First-principles data

## tetragonal Cs2TeAt6 (I4/mmm)
DFT-r2SCAN results
remark: doubtful
harmonic mean of the directional hole effective masses: 0.724 m₀

## rhombohedral Cs2Rb2KCuSb2 (R-3m), (10-10) in-plane biaxial strain of +2%
DFT-PBEsol results
harmonic mean of the directional hole effective masses: 1.308 m₀
strain energy per atom: 2.442 meV atom⁻¹
average in-plane stress (σ_xx + σ_yy)/2 (tensile > 0): 0.503 GPa

## rhombohedral Rb4TlH5 (R-3m)
DFT-r2SCAN results
harmonic mean of the directional hole effective masses: 0.752 m₀

## orthorhombic Cd3HgS4 (Amm2), (010) in-plane biaxial strain of -1.5%
DFT-PBEsol results
harmonic mean of the directional hole effective masses: 0.227 m₀
median ħω of optical transitions: 4.881 eV
strain energy per atom: 3.200 meV atom⁻¹
average in-plane stress (σ_xx + σ_yy)/2 (tensile > 0): -1.214 GPa